DFT results

## tetragonal lanthanum silver oxysulfide (space group P4/nmm), fluorine substituting for oxygen (F_{O})
HSE06 hybrid DFT results
remark: The perfect crystal gains by a distortion that a defect or a carrier set off in another calculation, so it is probably unstable at 0 K, and these numbers are for the undistorted form
trap level E_t − E_v (1+/0): 2.38 eV
trap depth E_c − E_t (1+/0): 0.00 eV

## Ca2Sb2S5 (space group P21/c), interstitial H
r2SCAN+rVV10 with HSE06 band edges results
trap level E_t − E_v (1+/1−): 1.19 eV
trap depth E_c − E_t (1+/1−): 0.95 eV